First-principles data

Calculations on vacancy-ordered double perovskite Cs2TeI6 with r2SCAN yield a V/N of 47 Å³/atom.